Computed values

formula & method & remark & E$_{th}$ (thermochemical, 0 K) [eV] \\
\hline
the gas-phase dissociative electron attachment e⁻ + Nb(O)Me3 → Nb(O)Me2⁻ + CH3 & ωB97M-V//ωB97X-D3(BJ) & not checked against measurements; a ground state's spin is unsure & 2.05 \\
gas-phase dipolar dissociation e⁻ + LuBr → Lu⁺ + Br⁻ + e⁻ & ωB97M-V//ωB97X-D3(BJ) & not checked against measurements & 6.89 \\
MoBr⁻ + Cl dissociation channel of electron attachment to an isolated MoClBr molecule & ωB97M-V//ωB97X-D3(BJ) & not checked against measurements & 2.66 \\
gas-phase dissociative ionization e⁻ + BCl(NMe2) → BCl⁺ + NMe2 + 2 e⁻ & CCSD(T)//ωB97X-D3(BJ) & not checked against measurements & 13.56 \\
the gas-phase dissociative electron attachment e⁻ + SeHBr → SeBr⁻ + H & CCSD(T)//ωB97X-D3(BJ) & not checked against measurements & 0.53 \\
gas-phase reaction e + CH$_{2}$F → CHF + H⁺ + 2e & B2GP-PLYP-D3(BJ)//ωB97X-D3(BJ) & not checked against measurements & 17.69 \\
ZrF(OH)$_{2}$⁻ formation through loss of neutral OH in DEA to gaseous ZrF(OH)$_{3}$ & B2GP-PLYP-D3(BJ)//ωB97X-D3(BJ) & not checked against measurements & 4.95 \\
gas-phase Pt(CO)(OH$_{2}$)⁺ production via e⁻ + Pt(CO)$_{2}$(OH$_{2}$) → Pt(CO)(OH$_{2}$)⁺ + CO + 2e⁻ & B2GP-PLYP-D3(BJ)//ωB97X-D3(BJ) & not checked against measurements & 9.28 \\
the gas-phase ion-pair formation e⁻ + Hf(NMe2)3(NEtMe) → Hf(NMe2)3⁺ + NEtMe⁻ + e⁻ & PBE0-D3(BJ)//ωB97X-D3(BJ) & not checked against measurements & 8.70 \\
gas-phase dissociative ionization e⁻ + SeMe(SMe) → Se(SMe) + CH3⁺ + 2 e⁻ & B2GP-PLYP-D3(BJ)//ωB97X-D3(BJ) & not checked against measurements & 11.99 \\
gas-phase dissociative electron attachment e⁻ + Mo(MeCp) → Mo⁻ + MeCp & PBE0-D3(BJ)//ωB97X-D3(BJ) & not checked against measurements & 1.73 \\
gas-phase dissociative ionization e⁻ + Hf(iPr)(OMe)3 → Hf(iPr)(OMe)2 + OCH3⁺ (rearranged) + 2 e⁻ & ωB97M-V//ωB97X-D3(BJ) & not checked against measurements & 12.57 \\
Ir(N$_{2}$)⁻ formation through loss of neutral CO in DEA to gaseous Ir(CO)(N$_{2}$) & ωB97M-V//ωB97X-D3(BJ) & not checked against measurements; unsure, as CCSD(T) disagrees; a ground state's spin is unsure & 1.99 \\
the gas-phase dissociative ionization e⁻ + TiCl(NH2) → TiCl + NH2⁺ + 2 e⁻ & ωB97M-V//ωB97X-D3(BJ) & not checked against measurements & 15.13 \\
gas-phase ion-pair dissociation e⁻ + HfCl$_{2}$Br$_{2}$ → HfCl$_{2}$Br⁺ + Br⁻ + e⁻ & B2GP-PLYP-D3(BJ)//ωB97X-D3(BJ) & not checked against measurements & 9.05 \\
gas-phase dissociative ionization e⁻ + GaF3(PMe3) → GaF2(PMe3) + F⁺ + 2 e⁻ & ωB97M-V//ωB97X-D3(BJ) & not checked against measurements & 23.03 \\